{"formula": "dissociation of gaseous GeO(OH) into GeO and OH", "xc": "r2SCAN-D4//ωB97X-D3(BJ)", "remark": "not checked against measurements", "dissociation energy at 0 K [eV]": 1.81}
{"formula": "gas-phase dissociation HfCp(NMe2)2 → Hf(NMe2)2 + Cp", "xc": "ωB97M-V//ωB97X-D3(BJ)", "remark": "not checked against measurements", "dissociation energy at 0 K [eV]": 4.17}